Calculations on Ca(N₃)₂·2H₂O (P2₁/c, monoclinic) with r2SCAN+rVV10 yield a N a-axis RMS displacement at 298 K of 0.111 Å, a square root of the b-axis mean-square displacement of N at 298 K of 0.124 Å, a u_rms of N along c at 298 K of 0.141 Å, a H a-axis RMS displacement at 298 K of 0.160 Å, a square root of the b-axis mean-square displacement of H at 298 K of 0.169 Å and a u_rms of H along c at 298 K of 0.164 Å.

Calculations on BiMgO2F (P4mm) with r²SCAN (remark: signs depend on the cell's orientation) yield a piezoelectric strain constant d15 of 50.8 pC/N, a piezoelectric strain constant d31 of -3.6 pC/N and a piezoelectric strain constant d33 of 25.6 pC/N.

With r²SCAN, we obtain for BaTiO₃ (barium metatitanate) (C2/c, monoclinic) a Ba root mean square displacement (1D RMSD) at 0 K of 0.038 Å, a Ti root mean square displacement (1D RMSD) at 0 K of 0.041 Å and an O root mean square displacement (1D RMSD) at 0 K of 0.062 Å.

Calculations on BaY₂O₄ (barium yttrium oxide) (Cmcm, orthorhombic) with r²SCAN yield an electronic dielectric constant of 3.98, a vibrational part of the static dielectric constant of 14.6, a refr. index of 2.00, a Δn of 0.064, a normal-incidence reflectance below the band gap of 0.110 and an electronic part of the polarisability (αel) of 13.2 Å³ per formula unit.

Calculations on B6 O12 S1 Zn4 (I-43m, cubic) with r²SCAN (remark: without LO-TO splitting) yield a highest optical phonon frequency at Γ of 1077 1/cm.

Calculations on Bi2 Mn1 O6 Sn1 (R3, rhombohedral) with r2SCAN+U yield an average second-order on-site IFC of Bi atoms of 178 N/m, an average second-order on-site IFC of Mn atoms of 135 N/m, an average second-order on-site IFC of Sn atoms of 400 N/m and an average second-order on-site IFC of O atoms of 152 N/m.

Calculations on SrAl2Si2O8 (C2/c) (at 600 K) with r²SCAN yield a lattice thermal conductivity κL of an individual 100 nm crystallite along the a axis of 1.5 W/m-K, a lattice thermal conductivity along the b axis within a single 100 nm grain of 1.3 W/m-K and a c-axis lattice thermal conductivity of a single 100 nm grain of 1.4 W/m-K.

With r2SCAN and r2SCAN+rVV10, we obtain for Bi3 In1 S6 (Cmc2₁, orthorhombic) a static relative permittivity of 89.

Calculations on Mn1 P2 Rb2 S6 (P2₁/c, monoclinic) (absolute temperature 300 K) with r2SCAN+rVV10 yield a lattice thermal conductivity of 0.61 W/m-K, an isotopically pure κph of 0.62 W/m-K, a lattice thermal conductivity of a polycrystal with 100 nm grains of 0.55 W/m-K, a lattice thermal diffusivity (D_lat) of 0.43 mm²/s, a volumetric heat capacity at constant volume of 1.44 MJ/(m³ K) and a mode-heat-capacity-weighted average anharmonic linewidth as a percentage of frequency of 6.0.

Calculations on Bi1 In1 Te3 (P2₁/m, monoclinic) with r2SCAN with spin–orbit coupling (remark: The undoped crystal's own electrons and holes change the coefficient by 10 μV/K or more up to 10¹⁹ per cm³ at 300 K, up to 10²⁰ at 600 K and up to 10²⁰ at 900 K, and the second set's often at heavier doping and lower temperature too. Those values, of which some even have their sign reversed, hang on the gap, and on giving electrons and holes the same relaxation time. r2SCAN usually makes a gap too narrow. HSE06 gives these bands a gap of 0.24 eV) yield an undoped Seebeck coefficient at room temperature of -94 uV/K, an undoped Seebeck coefficient at 600 K of -71 uV/K and an undoped Seebeck coefficient at 900 K of -53 uV/K.

With r²SCAN, we obtain for CaNb₂O₆ (calcium metaniobate) (P-31m, trigonal) (remark: has imaginary modes) a phonon ω_min (imaginary modes negative) of -110 1/cm, a phonon cutoff frequency of 746 1/cm and a frequency of the uppermost LO branch as q → 0 of 746 1/cm.

Calculations on Sc₂Se₃ (scandium sesquiselenide) (C2/m, monoclinic) with r²SCAN yield a hole Fröhlich parameter αh of 1.01, a hole-polaron binding energy Eb of 36 meV, a m* (hole polaron) of 0.59 m_e and an average ħω_LO of 35 meV.